DFT results

In-Zn-O in the amorphous phase (In:Zn at. ratio 2:1), Zn atom (bonded to 4 O at 1.89 to 2.00 Å), non-defective cell, melt-quench realization 7 by DFT-r2SCAN (remark: such values missed their lab check; a learned potential made the glass) → electric quadrupole interaction constant C_Q(⁶⁷Zn) 21.2 MHz, EFG asymmetry parameter η 0.76
alpha-gallium nitride, Ca-for-Ga substitution neighboring a Ca-for-Ga substitution, charge -1, spin 1/2, about Cs symmetry, nucleus: Ga with 4 N at 1.94 to 1.96 Å, 3.36 Å from the atom with the most spin by DD-PBE0 on HSE06 geometries → e²qQ/h for ⁶⁹Ga 4.04 MHz, spin density integrated over the atom's Voronoi cell -0.002 electrons
zinc-blende gallium arsenide (F-43m), Cu-for-Ga substitution neighboring an As-site vacancy, q = +1 by DFT-r2SCAN → q_Bader(As) averaged over 3 atoms 2.9 Å from the defect center -0.60 e, q_Bader(Ga) averaged over 3 atoms 3.7 Å from the defect center 0.61 e, q_Bader(Ga) averaged over 6 atoms 4.1 Å from the defect center 0.67 e, q_Bader(As) averaged over 2 atoms 4.3 Å from the defect center -0.65 e, q_Bader(Ga) averaged over 3 atoms 4.8 Å from the defect center 0.66 e, q_Bader(As) averaged over 3 atoms 5.3 Å from the defect center -0.66 e
near-interfacial V_Si center in an Al2O3-on-Si(001) stack, 0.2 Å into the Si from interface 1, the upper (001) face of Si against Al2O3, at a site bonded to 2 O + 2 Si by DFT-HSE06 (remark: one site in one model; one charge is only metastable; includes a wider rearrangement of the stack; the carrier is trapped on other atoms nearby; its rebonding leaves an atom further out short of a bond; not converged with the cell's size; this method missed its lab check; includes rebonding) → vertical transition level relative to the Si valence band maximum, q = -2 → -1 0.75 eV, E_relax after vertical transition (-2 → -1) 0.71 eV, ΔQ = (Σ mi ΔR_i²)^½ between charge states -1 and -2 27.4 amu^½ Å
Sn-substituted α-Ga2O3 (R-3c) ([Sn] = 1.3×10²¹ cm⁻³, 3.12% of Ga sites), periodic charge-neutral doping, pristine r2SCAN lattice constants, SOC not included by HSE06 on r²SCAN geometries (remark: this method missed its lab check) → calculated change in Eg with doping (host-like valence edge to host-like conduction edge) -0.192 eV
bilayer of GaSe-type GaInS2 (S-Ga-In-S from the bottom) on GaSe midway between AbbA BccB and AbbA CaaC stacking, sites labeled bottom to top, uppercase for anions and lowercase for cations, strained to the same lattice parameter by r²SCAN+rVV10 (remark: not checked against measurements) → sliding energy measured from the AbbA BccB registry 15.44 meV per unit cell, interlayer spacing d (between the facing atomic planes) 3.342 Å, electrostatic potential of the top vacuum region relative to the bottom one -388.1 mV
InGaZnO4 (amorphous, low density, 4.75 g/cm³), O atom (neighbours Ga at 1.85 Å (which has 4 O), In at 2.13 Å (6 O), In at 2.21 Å (4 O); 4.09 Å from the defect) at interstitial H (charge 0; as a hydroxyl; nearest metals Ga at 2.4 Å, Zn at 2.6 Å, In at 2.7 Å, Ga at 3.2 Å and Zn at 3.2 Å) by DFT-r2SCAN (remark: not checked against measurements; a learned potential made the glass; it may ionize in a larger cell) → A_iso(¹⁷O) -54.2 MHz, smallest-magnitude ¹⁷O A-tensor principal component -47.7 MHz, intermediate-magnitude ¹⁷O A-tensor principal component -47.8 MHz, ¹⁷O hyperfine coupling Azz (largest-magnitude principal value) -67.1 MHz
Ru on Mo's site beside an adatom of H in free-standing monolayer 2H-MoS2 by r²SCAN+rVV10 (remark: such values missed their lab check) → (+1/0) charge transition level above the VBM 0.83 eV, (+1/0) charge transition level below the CBM 0.94 eV, ε(+1/0) vs. vacuum -5.33 eV, (0/-1) charge transition level above the VBM 1.68 eV, (0/-1) charge transition level below the CBM 0.09 eV, ε(0/-1) vs. vacuum -4.48 eV
hydrogen interstitial (H_i) in the vicinity of the monolayer MoS2/a-Al2O3 interface, 5.7 Å deep in the amorphous Al2O3 measured from interface #2, number of bonds: 1 to O for charge +1 e, 2 to Al for charge -1 e by HSE06+D3(BJ) (remark: one site in one model; one charge is only metastable; its depth differs with its charge; this method missed its lab check) → E(+1/0) − Ev, 1L-MoS2 4.54 eV, ε(+1/0) below the CBM of monolayer MoS2 -2.42 eV, Fermi level above the amorphous Al2O3 VBM at which charge states +1 and 0 have equal formation energy 5.41 eV, thermodynamic transition level (+1/0), energy below the conduction band minimum of amorphous Al2O3 0.03 eV, E(+1/-1) − Ev, 1L-MoS2 2.44 eV, ε(+1/-1) below the CBM of monolayer MoS2 -0.32 eV
tungsten (Im-3m), ordered Os-for-W substitution (1 per 16 W sites), neutral W15Os supercell, space group Pm-3m, uniaxial tension along [100], transverse stresses relaxed by DFT-r2SCAN → true tensile stress at 15% strain 28.0 GPa
Ga-Zn-O in the amorphous phase (Ga:Zn at. ratio 5:1), O atom (bonded to 3 Ga; 3.19 Å from the defect) at interstitial H (charge +1; as a hydroxyl; nearest metals Ga at 2.3 Å, Ga at 2.4 Å, Ga at 2.6 Å, Zn at 2.6 Å and Ga at 3.1 Å) by HSE06 on r²SCAN geometries (remark: such values missed their lab check; a learned potential made the glass) → ¹⁷O NMR quadrupolar coupling parameter C_Q 6.91 MHz
tantalum carbide (Fm-3m), Na-for-Ta substitution, rich limits from the elemental reference phases or the onset of spontaneous vacancy formation, neglecting secondary compound phases by PBEsol on r²SCAN geometries (remark: not checked against measurements) → dissolution energy of Na from bulk Na (Ta-rich) 2.53 eV, dissolution energy of Na from bulk Na (C-rich) 2.10 eV